Calculated properties

| Crystal | Space group | System | Functional | Remark | Result |
|---|---|---|---|---|---|
| beta-tungsten monoboride | Cmcm | unit cell chosen so that c < a < b | r2SCAN + Boltzmann transport with electron-phonon scattering | this method missed its lab check on Hall coefficients for a constant mean free path | ordinary Hall coefficient R_0 at 295 K in a weak field parallel to a (negative for electron-like carriers) -0.762 ×10⁻¹⁰ m³/C; ordinary R_H at 295 K (H ∥ b, low-field limit, negative if electron-like) -0.789 ×10⁻¹⁰ m³/C; low-field ordinary Hall coefficient R_H at 295 K for B ∥ c -1.90 ×10⁻¹⁰ m³/C; directional mean of the ordinary Hall coefficient for ω_cτ ≪ 1 at 295 K (R_H < 0 for electrons) -1.15 ×10⁻¹⁰ m³/C; phonon-limited μ_H at 295 K (from directional averages) 9.0 cm²/Vs |
| interstitial H defect in the near-interface region of an amorphous HfO2/monolayer MoS2 stack | - | 0.3 Å into the monolayer MoS2 from interface 1, bonded to 1 O at charge +1, bonded to 1 Hf at charge -1, Fermi level at the VBM of monolayer MoS2, against H2 molecules | HSE06+D3(BJ) | one site in one model; not checked against measurements | E_f (q = +1) -2.65 eV; E_f (q = 0) 1.39 eV |
| AlN(0001) with 3/4 ML of F (1 ML = one per top-layer Al atom) | - | Cl atom (in AlCl2; bonded to Al, and to Al of the surface) of reacted AlCl3 (split into AlCl2 (on Al and F) and Cl (on Al)), adsorbed at a surface density of 1.00 × 10¹⁴ per cm² | HSE06 ΔSCF on r2SCAN+rVV10 geometries | its lab check passed, but had no case like this; the slab has an unscreened polarization field; the slab's own field lowers the top's lines by roughly 0.55 eV against the substrate's; other products may be lower | binding energy E_b of the chlorine 2p3/2 level with respect to the vacuum level of the surface without adsorbates (calibrated to one measured line) 206.37 eV |
| 3-layer stack of α-In2Se3 (fourfold side down) in AbBcA BaAcB AbBcA stacking | - | stacking written from the bottom layer up, anion sites capitalized | DFT (LDA) | not checked against measurements; rough, as the gap is nearly or fully closed | potential step (top vacuum minus bottom vacuum) -2491.2 mV; perpendicular 2D polarization P_⊥ (positive from bottom to top) -22.058 pC/m |
| amorphous In-Zn oxide (In:Zn = 5:1) | - | Zn atom (bonded to 4 O; 3.27 Å from the defect) at interstitial H (charge -1; as H on metal; nearest metals In at 1.9 Å, In at 2.0 Å, In at 2.2 Å, In at 3.2 Å and Zn at 3.3 Å) | DFT (r2SCAN) | such values missed their lab check; a learned potential made the glass; usually not the lowest form at this charge | QCC C_Q for Zn-67 -15.5 MHz; asymmetry parameter η of the electric field gradient tensor 0.67 |
| Si_3≡Si• defect near the interface of SiO2 on Si-strained Si0.75Ge0.25(001) | - | 0.8 Å into the Si0.75Ge0.25 from interface 2, total charge 0, reaction: Si-H → H in one of that atom's back bonds | RPBE + transition-state theory with a kT/h prefactor | one path at one site in one model; the same calculation in HSE06 missed its lab check | log10 k_f (k_f in s⁻¹, ZPE-corrected) at 125 °C -7.0; log10 k_f (k_f in s⁻¹, ZPE-corrected) at 400 °C 1.4; log10 of the backward rate constant in s⁻¹, including ZPE correction, at 125 °C 10.4; log10 of the backward rate constant in s⁻¹, including ZPE correction, at 400 °C 11.7 |
| rutile-phase TiO2 with 1 substitutional Zr on the Ti sublattice per 8-formula-unit supercell | - | pseudomorphic (101) film on SnO2, P1 symmetry | r2SCAN+rVV10 | not checked against measurements; for one orientation of the dopants | strain-induced energy change ΔE from the zero-stress state 70.5 meV per formula unit; mean in-plane stress (positive for tension) 9.0 GPa; in-plane misfit strain from the basal lattice constant (tensile positive) 2.63 %; in-plane strain imposed via lattice parameter c (positive = tensile) 6.98 % |
| a free-standing (210) film of 3 cation layers cut from antipolar orthorhombic (Pbca) HfO2 | - | indexed on a 10.0 × 5.2 × 5.0 Å cell, bare | HSE06 on r2SCAN+rVV10 geometries | not checked against measurements | energy of the uncleaved crystal above the bulk monoclinic phase (space group P21/c) 57.8 meV per cation |
| Cu(111) (clean surface) | - | reaction Ru(chd)(CO)3 → Ru(CO)3* + chd* (Ru(chd)(CO)3 = tricarbonyl(1,3-cyclohexadiene)ruthenium), cell footprint 0.88 nm² | rev-vdW-DF2//r2SCAN+rVV10 | r2SCAN+rVV10 missed its lab check on barriers; a lower path may exist; a lower, reacted state exists; crowded by its periodic images | surface reaction barrier starting from the adsorbed state 0.09 eV |
| gaseous SiMe2(NCO) | - | name: (isocyanato)dimethylsilicon | r2SCAN-D4//ωB97X-D3(BJ) | not checked against measurements | ionisation energy (vertical) 7.71 eV; adiabatic ionization potential 6.62 eV; EA (vertical) 0.64 eV; adiabatic electron affinity (EA_a) 1.30 eV; vertical detachment energy (VDE) of the anion 1.97 eV |
| zincite (zinc(II) oxide) | - | Ni_Zn defect, charge +1, spin 3/2, about C3v symmetry, nucleus: O with 4 Zn at 1.95 to 1.98 Å, 4.96 Å from the atom with the most spin, mean of 6 alike | r2SCAN on HSE06 geometries | in a test radical the isotropic part was over 25% off the all-electron value | Fermi contact hyperfine coupling a_iso of ¹⁷O -0.65 MHz; ¹⁷O dipolar hyperfine coupling T (A∥ = a_iso + 2T) -0.51 MHz |
| gaseous As(NH2)⁻ | - | doublet, anion of: amidoarsenic | ωB97X-D3(BJ) | - | net Hirshfeld charge on the As atom -0.74 e; amido ligand charge (Hirshfeld) -0.26 e; Hirshfeld N_α − N_β for the As atom 0.88; Hirshfeld N_α − N_β for the amido ligand 0.12 |